Simulation summary

According to DFT (r2SCAN), La3Pd4Ge2Si2 (Immm, No. 71) (remark: metallic, and in good metals electrons carry most of the heat) has a ratio of bulk to shear moduli (K/G) of 3.06, a speed of longitudinal sound waves of 4.48 km/s, a transverse acoustic velocity of 2.14 km/s, a mean sound velocity vm of 2.40 km/s, a θ_Debye of 259 K and a theoretical minimum κL of 0.64 W/(m·K).
At the r2SCAN+rVV10 level, C13H19NO4S (P21, No. 4) shows a number of electrons in occupied 2p states per N atom of 3.5, a band center ε_2p − E_VBM of occupied N states of -4.45 eV, a number of electrons in occupied 3p states per S atom of 1.5 and a band center ε_3p − E_VBM of occupied S states of -6.96 eV.